First-principles data

crystal & system & method & remark & core-level C 1s binding-energy shift (relative to C bonded to H, 2 C and Hf in gaseous Hf(MeCp)2Me(OMe), a mean over 4 such atoms) [eV] \\
\hline
α-cristobalite SiO2(101) surface with 4.9 single silanol groups per nm² & C atom (in C13H17Hf; bonded to H, 2 C and Hf; one of 8 alike) of the adsorbed product of the step O-H* + Hf(MeCp)2Me(OMe) → O-Hf(MeCp)2Me* + MeOH, adsorbate coverage of 0.61 per nm² & HSE06 ΔSCF on r2SCAN+rVV10 geometries & not checked against measurements; the product may have lower forms & 0.27 \\